DD-PBE0 run on NaBa3SbO6 (R-3c), neutral Na vacancy, 44-atom cell finished: calculated gap between filled and empty levels = 0.000 eV, net spin moment of the cell = 1 μB, largest spin moment on one atom = 0.115 μB
HSE06 run on yttrium scandium indium nitride (YSc4InN6) (P3m1), Zr substitutional on Sc (site 3 of 4), site fraction 1/12 finished: calculated widest gap near the Fermi level = 1.185 eV, calculated gap between filled and empty levels = 0.000 eV
SG4 run on yttrium cobalt germanide (YCo2Ge2) (P4/nmm) finished: volume = 15.2 Å³ per atom
r²SCAN run on CHf2In MAX phase (P6_3/mmc), Ta substitutional on Hf, 25% Ta-doped finished: lattice constant a = 3.263 Å, lattice constant c = 14.70 Å, mean distance from the doped site to its 3 nearest neighbours = 2.216 Å, change in volume per atom = -3.367 %
HSE06 run on Ni3V2O8 (Cmce) finished: formation energy = -2.04 eV per atom
r²SCAN+D3(BJ)-ATM run on intermetallic PdAuCuSn4 (P2/m) finished: density of states within about 0.4 eV of the Fermi level = 0.362 states/eV per atom
BEEF-vdW run on barium calcium iridium oxide (Ba3CaIr2O9) (P-3m1), neutral missing Ba atom (site 2 of 2), 30 atoms/cell finished: density of states within about 0.4 eV of the Fermi level = 0.657 states/eV per atom, spin polarisation near the Fermi level = 0.89 %, net spin moment of the cell = 2.2 μB, largest spin moment on one atom = 0.997 μB
HSE06 run on lanthanum copper oxide (La2Cu2O5) (Cm) finished: density of states within about 0.4 eV of the Fermi level = 0.040 states/eV per atom, spin polarisation near the Fermi level = -27.03 %, largest spin moment on one atom = 0.753 μB
HSEsol run on C2Nb3Sn2Ti (P3m1), As substitutional on Sn (next to 6 Nb and 6 Sn), site fraction 1/8 finished: density of states within about 0.4 eV of the Fermi level = 0.353 states/eV per atom
PBEsol run on intermetallic Zr2MoFe3 (R-3m), Ti substitutional on Zr, site fraction 1/12 (remark: doubtful: it relaxed to a cell whose proportions differ from the given one's by over 8%) finished: density of states within about 0.4 eV of the Fermi level = 1.019 states/eV per atom, net spin moment of the cell = 0.006 μB, largest spin moment on one atom = 1.144 μB
PBEsol run on intermetallic CeRhIn5 (P4/mmm), Au substitutional on Rh, site fraction 1/4 (remark: doubtful) finished: net spin moment of the cell = 2.642 μB
rVV10 run on Ge2SbSe3 (P2_1/m), sheet, 2 monolayers finished: cleavage energy = 0.48 J/m²